When a sheet of PbMnBr4 (P2/m) (3 layers) is calculated with rVV10, the electron affinity is 4.5 eV.

We ran r²SCAN+SOC on hafnium on the lanthanum site (Hf_La) in Ta₂LaN₄ (Cmcm, no. 63) (1/6 substitution) and found that its density of states within about 0.4 eV of the Fermi level is 0.175 states/eV per atom.

When the neutral phosphorus vacancy (V_P) in Pt₃CaP (Pm, no. 6) (pure-element reservoirs, 30-atom supercell) is calculated with r2SCAN meta-GGA, the formation energy is 2.3 eV.

When the (0001) surface of Ba3Sr3Ca (P63/m) (10.3 Å film) is calculated with DFT (PBEsol), the theoretical band gap is 0.0 eV.

When sulfur on the nitrogen site (S_N) (site 1 of 3) in Nb₂ZrN₃ (P6̄m2, no. 187) (1/24 substitution) is calculated with OFR2, the density of states within about 0.4 eV of the Fermi level is 0.314 states/eV per atom.

We ran r2SCAN meta-GGA on ZnHg₃S₂Se₂ (Cmm2, no. 35) and found that its lattice constant a is 8.330 Å, its lattice constant b is 8.413 Å and its lattice constant c is 5.914 Å.

We ran DFT-LDA on the (110) face of AlFeMnNb (F4̄3m, no. 216) (d_slab = 10.4 Å) (remark: doubtful: it includes the strain energy of another functional's geometry) and found that its surface energy is 2.8 J/m².

We ran DFT (PBEsol) on a neutral chlorine self-interstitial (Clᵢ) in MnTl₂Cl₂Br₄ (I4/mmm, no. 139) (periodic cell with 36 atoms) (remark: doubtful: the cell's symmetry or starting geometry may have kept it from a lower structure) and found that its theoretical gap between filled and empty levels is 0.000 eV.